r2SCAN+D3(BJ)-ATM predicts that monoclinic V4Se3S5 (space group Cm) has a computed bandgap energy of 0.0 eV.